DFT results

When C16H39NaO6Si3 [R3] is calculated with r2SCAN + spin-orbit coupling, the spin splitting ΔEVB is 0.00 meV and the spin splitting ΔCB is 0.00 meV. We ran r2SCAN + spin-orbit coupling on ZrCs2I6 [Fm-3m, no. 225] and found that its spin splitting ΔEVB is 0.00 meV, its coefficient α of the SOC-induced valence-band spin splitting is 0.00 eV Å, its spin splitting ΔCB is 0.00 meV and its conduction-band spin-splitting coefficient α is 0.00 eV Å. When ordered LiI0.5Br0.5 [P3m1, no. 156] is calculated with r2SCAN + spin-orbit coupling, the spin splitting ΔEVB is 0.00 meV and the spin splitting ΔCB is 0.00 meV. We ran r2SCAN + spin-orbit coupling on InMgRbBr6 [P-31c, no. 163] and found that its spin splitting ΔEVB is 0.00 meV, its coefficient α of the SOC-induced valence-band spin splitting is 0.00 eV Å, its spin splitting ΔCB is 0.00 meV and its conduction-band spin-splitting coefficient α is 0.00 eV Å. When Ca2PO3N [Pnma, no. 62] is calculated with r2SCAN + spin-orbit coupling, the spin splitting ΔEVB is 0.00 meV, the coefficient α of the SOC-induced valence-band spin splitting is 0.00 eV Å, the spin splitting ΔCB is 0.00 meV and the conduction-band spin-splitting coefficient α is 0.00 eV Å. We ran r2SCAN + spin-orbit coupling on C12H12CdCl2N2 [C2/c, no. 15] and found that its spin splitting ΔEVB is 0.00 meV, its coefficient α of the SOC-induced valence-band spin splitting is 0.00 eV Å, its spin splitting ΔCB is 0.00 meV and its conduction-band spin-splitting coefficient α is 0.00 eV Å. We ran r2SCAN + spin-orbit coupling on C6H6B2O4F2 [P-1, no. 2] and found that its spin splitting ΔEVB is 0.00 meV, its coefficient α of the SOC-induced valence-band spin splitting is 0.00 eV Å, its spin splitting ΔCB is 0.00 meV and its conduction-band spin-splitting coefficient α is 0.00 eV Å. When Na8As2Te [Immm, no. 71] is calculated with r2SCAN + spin-orbit coupling, the spin splitting ΔEVB is 0.00 meV, the coefficient α of the SOC-induced valence-band spin splitting is 0.00 eV Å, the spin splitting ΔCB is 0.00 meV and the conduction-band spin-splitting coefficient α is 0.00 eV Å. When CsRb2Cu3As2 [R-3m] is calculated with r2SCAN + spin-orbit coupling, the spin splitting ΔEVB is 0.00 meV, the coefficient α of the SOC-induced valence-band spin splitting is 0.00 eV Å, the spin splitting ΔCB is 0.00 meV and the conduction-band spin-splitting coefficient α is 0.00 eV Å. We ran r2SCAN + spin-orbit coupling on SrGa2O4 [P21/c] and found that its spin splitting ΔEVB is 0.00 meV, its coefficient α of the SOC-induced valence-band spin splitting is 0.00 eV Å, its spin splitting ΔCB is 0.00 meV and its conduction-band spin-splitting coefficient α is 0.00 eV Å. When C10H12O4S [P2_1, no. 4] is calculated with r2SCAN + spin-orbit coupling, the spin splitting ΔEVB is 0.00 meV and the spin splitting ΔCB is 0.00 meV. When InKI2 [P4/mmm, no. 123] is calculated with r2SCAN + spin-orbit coupling, the spin splitting ΔEVB is 0.00 meV, the coefficient α of the SOC-induced valence-band spin splitting is 0.00 eV Å, the spin splitting ΔCB is 0.00 meV and the conduction-band spin-splitting coefficient α is 0.00 eV Å.